Computed values

[GGA-PBEsol] ordered In0.875Ga0.125P0.75As0.25 (No. 156), Sn_In defect (site 7 of 7), 1 of 21 replaced (remark: doubtful): ΔE_sub = 0.70 eV
[HSE] ordered Sn0.5Ge0.5Se0.25Te0.75 (No. 160), V_Se⁰ defect, 32-atom supercell, elemental reference states (remark: doubtful: it includes the strain energy of another functional's geometry): formation energy E_f = 2.62 eV
[GGA-PBEsol] VNbIn2O8 (No. 82): direction-averaged hole mass m_h (harmonic mean) = 1.905 m_0, highest zone-center phonon frequency of the computed cell = 794.2 cm-1
[OFR2] Ti6ZrSi4 (No. 166): average volume per atom = 15.8 A^3/atom
[r2SCAN+SOC] RhIrLaSb2 (No. 129): average DOS within approximately ±0.2 eV of the Fermi level = 0.720 states/eV per atom
[GGA-PBEsol] ScSi2NbO8 (No. 82), V_Nb⁰ defect, 48-atom supercell: net μ_spin per cell = 5 μB, maximum site-projected spin moment = 0.733 μB
[DFT-LDA] Al3In2RhY3 (10-10) (No. 189), thickness t = 12.3 Å: calculated VBM–CBM gap = 0.00 eV
[GGA-PBEsol] AlTl2F5 (No. 63), Zn_Tl defect, 1 of 8 replaced: ΔE_sub = 1.94 eV
[r²SCAN] Zn2IrTi (No. 216): lattice constant a = 6.111 angstrom, mass density = 10.79 g/cm³, average nearest-neighbor distance = 2.646 angstrom, shortest interatomic contact = 2.646 angstrom
[r²SCAN] Hf2NbAg (P4/mmm), neutral Hf-on-Nb antisite, 32-atom cell: average DOS within approximately ±0.4 eV of the Fermi level = 0.988 states/eV per atom
[r2SCAN+D3(BJ)] Sr3VSi2O8 (P-3m1), neutral Sr vacancy (23-fold site), 42-atom cell (remark: doubtful: the cell's symmetry or starting geometry may have kept it from a lower structure): maximum site-projected spin moment = 1.764 μB
[DFT-LDA] RbGeO6I (No. 149), Ge_i⁰ defect, 27-atom supercell, elemental reference states: formation energy E_f = -0.73 eV